First-principles data

1. SnCu2SrSb2 (space group P-3m1), neutral tin-on-strontium antisite defect (Sn_Sr), 24-atom cell, from the pure elements: PET-OMAD-S (machine-learned potential) defect formation enthalpy ΔH_f 2.64 eV
2. ordered LiSn0.5Ge0.5S2 (space group Cm), neutral sulfur-site vacancy (V_S) (site 1 of 3), 32-atom cell, from the pure elements: PBEsol defect formation enthalpy ΔH_f 1.74 eV
3. GaBAs2 (space group P3m1), neutral arsenic-site vacancy (V_As) (next to 3 B and 1 Ga), 36-atom cell, from the pure elements: r²SCAN (remark: doubtful) defect formation enthalpy ΔH_f 1.52 eV
4. Ti3CrC3N (space group Cm), neutral carbon-site vacancy (V_C) (site 1 of 3), 32-atom cell, from the pure elements: PBEsol defect formation enthalpy ΔH_f 0.96 eV
5. Ga4AuRh3La2 (space group P-4m2), neutral hydrogen in an interstitial position (H_i), 30-atom cell, from the pure elements: PET-OMAD-S (machine-learned potential) (remark: doubtful: it relaxed to a cell whose proportions differ from the given one's by over 8%) defect formation enthalpy ΔH_f -0.25 eV
6. Cd3Pb4S5Te2 (space group P1), neutral lead-site vacancy (V_Pb) (site 2 of 4), 28-atom cell, from the pure elements: MS-B86bl (remark: doubtful: it includes the strain energy of another functional's geometry) defect formation enthalpy ΔH_f 1.32 eV
7. ZrSnO3 (space group R-3), neutral tin-site vacancy (V_Sn), 40-atom cell, from the pure elements: optB88-vdW (remark: doubtful: it includes the strain energy of another functional's geometry) defect formation enthalpy ΔH_f 4.40 eV
8. RhAgCaH6 (space group F-43m), neutral silver-site vacancy (V_Ag), 72-atom cell, from the pure elements: r²SCAN defect formation enthalpy ΔH_f 1.96 eV